DFT results

HSEsol predicts that substitutional Bi on the Ba site (10-fold site) in tribarium silicate (I4/mcm) (substituted fraction x = 1/12) (remark: doubtful: differences from other cells or methods may come from unequal k-meshes, smearings or other settings) has a largest atomic spin magnetic moment of 0.146 μB.
HSE06 predicts that the (11-20) surface of corundum-type V2O3 (R-3c) (7.2 Å film) (remark: doubtful: the result may owe much to the strain of another method's geometry) has a largest atomic spin magnetic moment of 1.733 μB.
r2SCAN predicts that CuCoGaO4 (Imma) (remark: not the ground state) has a largest atomic spin magnetic moment of 2.745 μB.
PBEsol+U predicts that samarium tantalate (P2/c) has a largest atomic spin magnetic moment of 4.865 μB.
optB88-vdW predicts that BaRhSbO6 (P312) has a largest atomic spin magnetic moment of 0.968 μB.
r2SCAN gives BaAuNiF6 (C2) a largest atomic spin magnetic moment of 1.738 μB.
PBEsol gives the (110) surface of MgSc2Co (P4/mmm) (6.6 Å film) a largest atomic spin magnetic moment of 0.000 μB.
PBEsol+U gives CaMnF5 (C2/c) (remark: not the ground state) a largest atomic spin magnetic moment of 3.818 μB.
SCAN0 predicts that substitutional Ag on the Hg site (next to 2 Se and 2 Te) in CdHg2SeTe2 (C2) (substituted fraction x = 1/10) has a largest atomic spin magnetic moment of 0.226 μB.
r²SCAN+rVV10 gives Na2ScCrO4 (P2/m) a largest atomic spin magnetic moment of 2.596 μB.
As measured, La2MnNiO6 (double perovskite) has an ordered moment of 3 μB (ceramic, for Mn, neutron diffraction). r2SCAN gives La2MnNiO6 (P2_1/c) a largest atomic spin magnetic moment of 2.768 μB.
r²SCAN+rVV10 gives YMnGeO5 (P-1) a largest atomic spin magnetic moment of 3.366 μB.